compound & space group & theory & result \\
\hline
trigonal Cl₆CrCsSn & P312 & r²SCAN+U+rVV10 & asymptotic Curie temperature -11 K \\
rhombohedral Cl₈Li₃Na₅ & R3̄m & r²SCAN + spin-orbit coupling & r²SCAN energy gap with spin-orbit interaction 6.24 eV \\